[r2SCAN+rVV10] amorphous SiO2 with 4.1×10¹⁴ OH/cm², reaction O-H* + MoO2Cl2 → O-MoO2Cl* + HCl at a full inhibitor layer of butanoic acid (bound by nPrCOOH + OH* → C4H7O2* + H2O; 3.4 per nm²), surface cell area 1.45 nm² (remark: an unconfirmed saddle; one patch of a glass that a learned potential made; the slab has a lower form): Bader charge of the reacting O atom at the transition state = -1.45 e, Bader charge of the reacting H atom at the transition state = 0.48 e, Bader charge of the reacting Mo atom at the transition state = 2.58 e, Bader charge of the reacting Cl atom at the transition state = -0.48 e